Q: What does r2SCAN+rVV10 give for the (1-10) surface plane of Pb6Y2HfSn2Te13 (space group #2)?
A: The surface formation energy is 0.34 J m-2.

Task: estimate the r2SCAN+rVV10, against HSE06's band edges result for phosphorus substituting for sulfur (P_S) in HgZn2Be2S5 (space group #5).
Answer: donor ionization energy 2.65 eV, energy of the defect's acceptor level (E_VBM = 0) 1.03 eV, deepest defect energy level (above the VBM or below the CBM, whichever is closer) 1.03 eV, acceptor PL peak energy 2.05 eV and classical barrier for nonradiative carrier capture 3.66 eV

Task: estimate the a learned potential (on structures that it relaxed and DFT didn't) result for rodolicoite (FePO4) (ion: H, by: interstitial, directions: 3).
Answer: 3D migration barrier of interstitial H (machine-learning potential) 0.29 eV

Q: What does DFT-r2SCAN give for ThMgAsN (space group R-3m)?
A: The magnetic moment per atom is 0.00 μ_B/atom.

Task: estimate the DFT-r2SCAN result for the (0001) surface plane of Ca3AlP3 (space group #176).
Answer: surface formation energy 0.44 J m-2

Task: estimate the DFT-r2SCAN result for Rh5AgSn2 (space group #123).
Answer: mean atomic volume 15.6 Å^3/atom

Q: What does DFT-r2SCAN give for MgPt3 (space group Pm-3m)?
A: The mass density is 16.70 g/cc, the E_compound − E_competing phases is -45 meV atom⁻¹, the energy of cohesion is 5.31 eV/atom and the density of states at the Fermi level is 0.94 per eV per atom.

Q: What does DFT-r2SCAN give for Os2TiSi (space group #225)?
A: The magnetic moment per atom is 0.00 μ_B/atom.

Task: estimate the DFT-r2SCAN result for MgPd4 (space group Cmmm).
Answer: incompressibility 151 GPa

Q: What does DFT-HSE06 give for PmScO3 (space group #62) (remark: 4f levels left out)?
A: The calculated Eg^dir is 6.20 eV.

Q: What does r2SCAN+rVV10 give for Ba11Sb4Te5 (space group #9)?
A: The mean atomic volume is 42.0 Å^3/atom.

Task: estimate the DFT-r2SCAN result for Ni2RuWRe2O11F (space group #2).
Answer: mean atomic volume 10.5 Å^3/atom